LaIrZn [P$\bar{6}$m2]; PET-MAD-S 1.6 (machine-learned potential); elastic stiffness coefficient c$_{11}$ 112.9 GPa; elastic stiffness coefficient c$_{12}$ 129.1 GPa; elastic stiffness coefficient c$_{13}$ 51.85 GPa; elastic stiffness coefficient c$_{33}$ 96.71 GPa; elastic stiffness coefficient c$_{44}$ 18.77 GPa
Fe$_3$SnAl$_2$ [P4/mmm]; HSE06 (remark: doubtful); elastic stiffness coefficient c$_{11}$ 105.2 GPa; elastic stiffness coefficient c$_{12}$ 83.16 GPa; elastic stiffness coefficient c$_{13}$ 57.22 GPa; elastic stiffness coefficient c$_{33}$ 79.52 GPa; elastic stiffness coefficient c$_{44}$ -233.3 GPa
CuInGe [F$\bar{4}$3m]; PET-OMAD-S (machine-learned potential); elastic stiffness coefficient c$_{11}$ 63.83 GPa; elastic stiffness coefficient c$_{12}$ 73.23 GPa; elastic stiffness coefficient c$_{44}$ -6.20 GPa
Cs$_2$SrS$_2$O$_8$ [R$\bar{3}$m]; MACE-MPA-0 (machine-learned potential); elastic stiffness coefficient c$_{11}$ 37.99 GPa; elastic stiffness coefficient c$_{12}$ 44.52 GPa; elastic stiffness coefficient c$_{13}$ 17.30 GPa; elastic stiffness coefficient c$_{33}$ 40.69 GPa; elastic stiffness coefficient c$_{44}$ 12.71 GPa